First-principles data

Bi on the Pb site (BiPb) in lead zirconate titanate 50/50 (Pb<sub>2</sub>ZrTiO<sub>6</sub>) in Pmm2 (substitution level 1/6) was studied in DFT (PBE) (remark: doubtful), where its net spin magnetization integrated over the cell equals 0.917 Bohr magnetons and its largest single-site spin moment (m<sub>max</sub>) equals 0.251 Bohr magnetons.
Within DFT (PBE), Re on the Nb site (ReNb) (site 2 of 2) in LaYNb<sub>2</sub>O<sub>8</sub> in C2 (substitution level 1/4) is found to have a net spin magnetization integrated over the cell of 2 Bohr magnetons and a largest single-site spin moment (m<sub>max</sub>) of 1.538 Bohr magnetons.
A neutral O vacancy in a sheet of WO2F2 (20-atom cell) was studied in DFT (PBEsol) (remark: doubtful: the moment doesn't fit the electron count, so bands are partly filled on this k-mesh), where its net spin magnetization integrated over the cell equals 1.108 Bohr magnetons and its largest single-site spin moment (m<sub>max</sub>) equals 0.567 Bohr magnetons.
Within DFT (PBE), a neutral Ge monovacancy (VGe) (6-fold site) in Ge<sub>2</sub>SiN<sub>4</sub> in R3m (28 atoms per supercell) (remark: doubtful) is found to have a net spin magnetization integrated over the cell of 4 Bohr magnetons and a largest single-site spin moment (m<sub>max</sub>) of 0.479 Bohr magnetons.
Within WC, Fe on the Al site (FeAl) in AlGa<sub>3</sub>P<sub>4</sub> in P-43m (substitution level 1/4) (remark: doubtful: the moment doesn't fit the electron count, so bands are partly filled on this k-mesh) is found to have a net spin magnetization integrated over the cell of 3.889 Bohr magnetons and a largest single-site spin moment (m<sub>max</sub>) of 2.724 Bohr magnetons.
Cl on the S site (ClS) (site 3 of 3) in Hf<sub>2</sub>TiS<sub>3</sub>Se<sub>3</sub> in P3m1 (substitution level 1/12) was studied in PBE+D3(BJ) (remark: doubtful: the moment doesn't fit the electron count, so bands are partly filled on this k-mesh), where its net spin magnetization integrated over the cell equals 0.838 Bohr magnetons and its largest single-site spin moment (m<sub>max</sub>) equals 0.201 Bohr magnetons.
Within DFT (PBE), a neutral Mg-on-Ti antisite (MgTi) in normal spinel dimagnesium titanate in Fd-3m (28 atoms per supercell) is found to have a net spin magnetization integrated over the cell of 2 Bohr magnetons and a largest single-site spin moment (m<sub>max</sub>) of 0.354 Bohr magnetons.
Within DFT (PBE), neutral H at an interstitial site (H<sub>i</sub>) in Li<sub>4</sub>NI in R-3m (24 atoms per supercell) (remark: doubtful: the moment doesn't fit the electron count, so bands are partly filled on this k-mesh) is found to have a net spin magnetization integrated over the cell of 0.704 Bohr magnetons and a largest single-site spin moment (m<sub>max</sub>) of 0.022 Bohr magnetons.
Within WC, Bi on the S site (BiS) in lithium sulphide (Li<sub>2</sub>S) in Immm (doped at 1 in 8, biaxially strained by +3.6% in the (110) plane) (remark: doubtful: the moment doesn't fit the electron count, so bands are partly filled on this k-mesh) is found to have a net spin magnetization integrated over the cell of 0.811 Bohr magnetons and a largest single-site spin moment (m<sub>max</sub>) of 0.255 Bohr magnetons.
Ge substituting for Bi in demicheleite-(Br) (BiSBr) in Pnma (1 in 8) was studied in PBE+D3(BJ), where its net spin magnetization integrated over the cell equals 1 Bohr magnetons and its largest single-site spin moment (m<sub>max</sub>) equals 0.163 Bohr magnetons.
A neutral Zn monovacancy (VZn) (site 2 of 2) in Mg<sub>3</sub>CdZn<sub>2</sub>O<sub>6</sub> in Pm (24 atoms per supercell) was studied in revTPSS, where its net spin magnetization integrated over the cell equals 1.999 Bohr magnetons and its largest single-site spin moment (m<sub>max</sub>) equals 0.408 Bohr magnetons.
Within r2SCAN meta-GGA, Sn on the vanadium site (Sn<sub>V</sub>) in trisodium vanadate (Na<sub>3</sub>VO<sub>4</sub>) in I-42m (doped at 1 in 4, biaxially strained by +2.4% in the (001) plane) is found to have a net spin magnetization integrated over the cell of 1 Bohr magnetons and a largest single-site spin moment (m<sub>max</sub>) of 0.192 Bohr magnetons.
As substituting for Te (site 3 of 6) in a sheet of Bi3SbTe6 (1 in 12) was studied in DFT (PBE) (remark: doubtful), where its net spin magnetization integrated over the cell equals 0.333 Bohr magnetons and its largest single-site spin moment (m<sub>max</sub>) equals 0.047 Bohr magnetons.
Within rVV10, a neutral As monovacancy (VAs) (site 3 of 3) in InAlPAs in P3m1 (36 atoms per supercell) (remark: doubtful) is found to have a net spin magnetization integrated over the cell of 0.332 Bohr magnetons and a largest single-site spin moment (m<sub>max</sub>) of 0.022 Bohr magnetons.
Within DFT (PBEsol), As on the S site (AsS) (next to 3 Sb and 3 Sn) in a sheet of SnBiSbS<sub>4</sub> (substitution level 1/16) (remark: doubtful: the moment doesn't fit the electron count, so bands are partly filled on this k-mesh) is found to have a net spin magnetization integrated over the cell of 0.607 Bohr magnetons and a largest single-site spin moment (m<sub>max</sub>) of 0.059 Bohr magnetons.
Within r2SCAN meta-GGA, a neutral In monovacancy (VIn) in cubic spinel zinc indate (28 atoms per supercell) is found to have a net spin magnetization integrated over the cell of 3 Bohr magnetons and a largest single-site spin moment (m<sub>max</sub>) of 0.419 Bohr magnetons.